MnCl2Br2 [P-1] was studied in LDA, where its largest spin moment on one atom equals 3.103 μB.
Hf substituting for W in WO3 [Pbcn] (1 in 8) was studied in optB88-vdW (remark: doubtful: the moment doesn't fit the electron count, so bands are partly filled on this k-mesh), where its net spin moment of the cell equals 1.331 μB and its largest spin moment on one atom equals 0.090 μB.
Within HSE06, the (110) intermetallic CoNiCu3 surface [I4mm] (film 5.3 angstroms in thickness) (remark: doubtful: the cells may be in different spin or electronic states, so their differences needn't come from the stated change) is found to have a net magnetic moment of 0.6 μB/atom.
Sb substituting for Ga in zinc-blende GaAs [F-43m] (6.25% Sb) was studied in r2SCAN, where its lattice constant a equals 5.725 Å, its mean distance from the doped site to its 4 nearest neighbours equals 2.753 Å and its change in volume per atom equals 3.115 %.